Computed values

| formula | system | functional | remark | ¹⁷O C_Q [MHz] |
|---|---|---|---|---|
| amorphous InGaZnO4 | O atom (bonded to 4 In; 3.27 Å from the defect) at an O vacancy holding one H (charge +1; as H on metal; the missing O was bonded to 1 In, 1 Ga and 2 Zn; nearest metals Ga at 1.9 Å, In at 2.3 Å, Zn at 2.6 Å, Zn at 3.1 Å and In at 3.6 Å) | HSE06 on r2SCAN geometries | such values missed their lab check; a learned potential made the glass; includes a lasting rearrangement of the glass | -2.40 |